Simulation summary

We ran DFT-r2SCAN on PbMgSe2 (space group Pmc2_1) and found that its strong-absorption onset (α = 10 μm⁻¹) is 2.788 eV, its power reflection coefficient at 589 nm is 23.43 %, its optical constant n at 589 nm is 2.876, its extinction coefficient k at 589 nm is 0.000, its optical constant n at 193 nm is 1.509 and its extinction coefficient k at 193 nm is 1.518.
When unstrained SiO2 (quartz, P3121) is measured, the refractive index is 1.553 (at 589.3 nm, 293 K). When silicon(IV) oxide (space group P6_322) (under uniaxial strain of -2.4% in the [11-20] direction, other dimensions fixed) is calculated with DFT-PBEsol, the strong-absorption onset (α = 10 μm⁻¹) is 7.701 eV, the power reflection coefficient at 589 nm is 4.158 %, the optical constant n at 589 nm is 1.512, the extinction coefficient k at 589 nm is 0.000, the optical constant n at 193 nm is 1.690 and the extinction coefficient k at 193 nm is 0.003.